Calculated properties

r2SCAN+rVV10//rev-vdW-DF2 gives the reaction Rh(EtCp)(cod)* + O* → Rh(cyclo[CCH2CH2CHCHCH2CH2CH])(EtCp)* + OH* on Rh(211) precovered with 7.9 O per nm² (1.78 nm² cell, cod: 1,5-cyclooctadiene) (remark: the same calculation in rev-vdW-DF2 missed its lab check on clean surfaces' barriers; the barrier may be too high, as the path starts above the reactants' lowest state; the surface itself rearranges; the slab's lower magnetic state isn't used; it binds differently on the clean surface; the clean surface's cell may differ in width) an energy of the transition state less that on the clean surface, both relative to the gas of 3.64 eV.

optB88-vdW//rev-vdW-DF2 predicts that the NH$_{3}$* → NH$_{2}$* + H* step on the (111) facet of Ir precovered with 1.9 hfac per nm² (1.61 nm² cell, hfac: hexafluoroacetylacetonate) (remark: the same calculation in rev-vdW-DF2 missed its lab check on clean surfaces' barriers; the clean surface's cell may differ in width) has an energy of the transition state less that on the clean surface, both relative to the gas of 0.03 eV.

RPBE//rev-vdW-DF2 predicts that HCOOH* → CHOH* + O* on Ru(10$\bar{1}$5) at a p-cymene precoverage of 0.6 nm⁻² (1.69 nm² cell, cymene: p-cymene) (remark: the barrier may be far too high, as the path may not begin at the reactant's lowest pose; the search may have missed a lower arrangement of the layer; the clean surface was searched harder than the layer; the clean surface's value is doubtful; the clean surface's cell may differ in width) has an energy of the transition state less that on the clean surface, both relative to the gas of 0.05 eV.

rev-vdW-DF2 gives the surface reaction CH$_{3}$CH(CH$_{3}$)OH(ads) → CH$_{3}$CH(CH$_{3}$)O(ads) + H(ads) on Mo(110) precovered with 2.3 ethylcyclopentadienyl groups per nm² (surface cell area 1.75 nm²) (remark: this method missed its lab check on clean surfaces' barriers; the clean surface's cell may differ in width) an energy of the transition state less that on the clean surface, both relative to the gas of 0.40 eV.